Crystal, System, Functional, Remark, Result
gas-phase reaction Hf(CH3)2Cp2 + Si(NH2)4 → Hf(NHSi(NH2)3)(CH3)2Cp + CpH, second reactant: a molecular model of an amino group; surface modeled: silicon nitride, PBE0-D3(BJ)//ωB97X-D3(BJ), "not checked against measurements; the new group bends back onto the metal, which a surface may not allow", reaction enthalpy ΔHr (298 K) 41.0 kJ mol⁻¹
gas-phase reaction As(NiPr2)3 → AsH(NiPr2)2 + iPrN=CMe2, -, ωB97M-V//PBE0-D3(BJ), not checked against measurements, ΔrH(298 K) 60.0 kJ mol⁻¹; reaction free energy at 298 K and 1 bar -12 kJ mol⁻¹; reaction free energy at 500 K and 1 bar -60 kJ mol⁻¹; reaction free energy at 700 K and 1 bar -107 kJ mol⁻¹